| Compound | Space group | Functional | Volume [Å^3/atom] |
|---|---|---|---|
| BeAg₂SnS₄ | I4̄ | PET-MAD-S 1.6 (machine-learned potential) | 21 |
| TaWCN | P6̄m2 | PET-OMAD-S (machine-learned potential) | 11 |